Calculated properties

Q: What does DFT-PBEsol give for a neutral interstitial He atom in CrAl7 (Fm-3m) (32-atom cell, Al-rich)?
A: The energy of formation is 2.62 eV.

Task: estimate the PET-OMat-S+D3(BJ) (machine-learned potential) result for a neutral Ar interstitial in YSc2InN4 (Pmmm) (32-atom cell, from the pure elements).
Answer: energy of formation 8.52 eV

Task: estimate the DFT-PBEsol result for a neutral vacancy on the S sublattice in K2HSBr (P21/m) (40-atom cell, from the pure elements).
Answer: energy of formation 2.17 eV

Task: estimate the DFT-HSE06 result for a neutral Pd vacancy (site 4 of 4) in Hf2Pd9Bi (P4/mmm) (24-atom cell, from the pure elements) (remark: doubtful: it includes the strain energy of another functional's geometry).
Answer: energy of formation 1.80 eV

Q: What does DFT-PBEsol give for a neutral vacancy on the Mg sublattice in Mg3Y3Au2Al (P-62m) (27-atom cell, from the pure elements) (remark: doubtful)?
A: The energy of formation is 0.35 eV.

Task: estimate the MACE-MPA-0 (machine-learned potential) result for a neutral vacancy on the S sublattice (site 2 of 4) in a sheet of ordered Hf0.6Ti0.4S0.8Se1.2 (30-atom cell, from the pure elements).
Answer: energy of formation 2.30 eV

Task: estimate the SevenNet-0 (machine-learned potential) result for a neutral vacancy on the Ag sublattice in AgCu2SbS4 (I-42m) (32-atom cell, from the pure elements).
Answer: energy of formation 0.56 eV

Q: What does SevenNet-l3i5 (machine-learned potential) give for a neutral H interstitial in Nb6Mo5Mn (Immm) (24-atom cell, from the pure elements)?
A: The energy of formation is 0.12 eV.

Q: What does DFT (LDA) give for a neutral Al antisite on the Ti site in D019 titanium trialuminide (48-atom cell, Ti-rich) (remark: doubtful: it includes the strain energy of another functional's geometry)?
A: The energy of formation is 1.96 eV.

Q: What does r2SCAN+rVV10 give for a neutral Cu vacancy in CuCoNiO4 (Imma) (28-atom cell, from the pure elements) (remark: doubtful: it includes the strain energy of another functional's geometry)?
A: The energy of formation is 2.03 eV.

Task: estimate the r2SCAN+D3(BJ) result for the neutral Nb self-interstitial in ZnNbF6 (P312) (24-atom cell, from the pure elements).
Answer: energy of formation 0.57 eV

Q: What does DFT-PBEsol give for a neutral vacancy on the Sr sublattice in Sr2In3 (Fdd2) (30-atom cell, In-rich)?
A: The energy of formation is 1.37 eV.

Q: What does DFT-r2SCAN give for a neutral In vacancy in Zr2Pd2Ag2InAl (P-4m2) (32-atom cell, from the pure elements)?
A: The energy of formation is 2.76 eV.

Q: What does r2SCAN+rVV10 give for a neutral vacancy on the S sublattice (site 4 of 7) in Nb3MoS7Se (R3m) (36-atom cell, from the pure elements)?
A: The energy of formation is 2.56 eV.

Task: estimate the MS2 result for a neutral Si antisite on the Ge site in ordered Ge0.5Si0.5O2 (P-421m) (24-atom cell, from the pure elements) (remark: doubtful: it includes the strain energy of another functional's geometry).
Answer: energy of formation -2.64 eV

Q: What does DFT-HSE06 give for a neutral Rh-on-La antisite in LaRuRhAs2 (I-4m2) (25-atom cell, from the pure elements) (remark: doubtful: it includes the strain energy of another functional's geometry)?
A: The energy of formation is 3.46 eV.